Simulation summary

AgOTeY (P4/nmm, No. 129) by r2SCAN -> ∂Eg/∂p 62.2 meV/GPa, calculated band gap volume deformation potential -4.73 eV, calculated direct band gap deformation potential ∂Eg,dir/∂ln V -4.30 eV, inverse volume compressibility 76.0 GPa
KFe(SO4)2·H2O (P21/m) by r2SCAN+U -> ∂Eg/∂p 26.5 meV/GPa, calculated band gap volume deformation potential -0.70 eV, calculated direct band gap deformation potential ∂Eg,dir/∂ln V -0.71 eV, d ln μ/d ln V of the magnetic moment μ 0.00, inverse volume compressibility 26.5 GPa
C7H7NO3 (P-1, No. 2) by r2SCAN+rVV10 -> ∂Eg/∂p -119 meV/GPa, calculated band gap volume deformation potential 1.79 eV, calculated direct band gap deformation potential ∂Eg,dir/∂ln V 1.49 eV, inverse volume compressibility 15.0 GPa
KF·4H2O (P21/c, No. 14) by r2SCAN+rVV10 -> ∂Eg/∂p 57.2 meV/GPa, calculated band gap volume deformation potential -1.28 eV, calculated direct band gap deformation potential ∂Eg,dir/∂ln V -0.86 eV, inverse volume compressibility 22.4 GPa
CaO7Si2Ti (C2, No. 5) by r2SCAN -> ∂Eg/∂p 33.9 meV/GPa, calculated band gap volume deformation potential -5.25 eV, calculated direct band gap deformation potential ∂Eg,dir/∂ln V -5.25 eV, inverse volume compressibility 155 GPa
C5H8N4O6 (P-1, No. 2) by r2SCAN+rVV10 -> ∂Eg/∂p -55.1 meV/GPa, calculated band gap volume deformation potential 0.93 eV, calculated direct band gap deformation potential ∂Eg,dir/∂ln V 0.81 eV, inverse volume compressibility 16.8 GPa
AgAsIn2S2 (I-4m2, No. 119) by r2SCAN+rVV10 -> ∂Eg/∂p 32.1 meV/GPa, calculated band gap volume deformation potential -1.97 eV, calculated direct band gap deformation potential ∂Eg,dir/∂ln V -1.97 eV, inverse volume compressibility 61.2 GPa
CsRbCdPb (P21/m) by r2SCAN -> ∂Eg/∂p -50.6 meV/GPa, calculated band gap volume deformation potential 0.59 eV, calculated direct band gap deformation potential ∂Eg,dir/∂ln V 1.26 eV, inverse volume compressibility 11.7 GPa
Ca3Se4Sr (Cmmm, No. 65) by r2SCAN+rVV10 -> ∂Eg/∂p -45.4 meV/GPa, calculated band gap volume deformation potential 2.35 eV, calculated direct band gap deformation potential ∂Eg,dir/∂ln V 2.35 eV, inverse volume compressibility 51.8 GPa
Fe2Na4O5 (P21/c, No. 14) by r2SCAN+U -> ∂Eg/∂p 20.4 meV/GPa, calculated band gap volume deformation potential -1.31 eV, calculated direct band gap deformation potential ∂Eg,dir/∂ln V -0.83 eV, d ln μ/d ln V of the magnetic moment μ 0.04, inverse volume compressibility 64.4 GPa
K3Os(SO2)(CN)4·H2O (P-1, No. 2) by r2SCAN+rVV10 -> ∂Eg/∂p 38.9 meV/GPa, calculated band gap volume deformation potential -1.18 eV, calculated direct band gap deformation potential ∂Eg,dir/∂ln V -1.18 eV, inverse volume compressibility 30.4 GPa
MgCrO4·5H2O (P-1, No. 2) by r2SCAN+rVV10 -> ∂Eg/∂p -17.1 meV/GPa, calculated band gap volume deformation potential 0.61 eV, calculated direct band gap deformation potential ∂Eg,dir/∂ln V 0.35 eV, inverse volume compressibility 35.5 GPa
HKSe (R3m, No. 160) by r2SCAN+rVV10 -> ∂Eg/∂p 118 meV/GPa, calculated band gap volume deformation potential -1.79 eV, calculated direct band gap deformation potential ∂Eg,dir/∂ln V -1.79 eV, inverse volume compressibility 15.2 GPa
GaS3Sb (Pnma, No. 62) by r2SCAN+rVV10 -> ∂Eg/∂p -56.3 meV/GPa, calculated band gap volume deformation potential 1.25 eV, calculated direct band gap deformation potential ∂Eg,dir/∂ln V 1.83 eV, inverse volume compressibility 22.2 GPa
NiO6Sr2Ti (Fm-3m, No. 225) by r2SCAN+U -> ∂Eg/∂p 18.8 meV/GPa, calculated band gap volume deformation potential -3.48 eV, calculated direct band gap deformation potential ∂Eg,dir/∂ln V -3.48 eV, inverse volume compressibility 185 GPa
Bi3O7Sn (C2221, No. 20) by r2SCAN -> ∂Eg/∂p 1.5 meV/GPa, calculated band gap volume deformation potential -0.19 eV, calculated direct band gap deformation potential ∂Eg,dir/∂ln V -0.30 eV, d ln μ/d ln V of the magnetic moment μ 0.64, inverse volume compressibility 126 GPa